compound & case & method & remark & initial-state O 1s binding-energy shift (relative to its element's mean in the defect-free film) [eV] & initial-state O 1s binding-energy shift (relative to the same atom without the defect) [eV] \\
\hline
a-InGaZnO$_{4}$ (cooling rate 270 K/ps) & O atom (bonded to 1 In and 3 Zn; 2.69 Å from the defect) at an O vacancy holding two H (charge +2; as one H on metal and a hydroxyl; the missing O was bonded to 1 In, 1 Ga and 2 Zn; nearest metals Ga at 1.8 Å, In at 2.1 Å, Zn at 2.4 Å, Zn at 2.5 Å and In at 3.5 Å) & DFT (r2SCAN) & not checked against measurements; a learned potential made the glass; without the cell's charged background, about 0.2 eV higher per unit of positive charge; with the core hole its sign may differ & 0.39 & 0.44 \\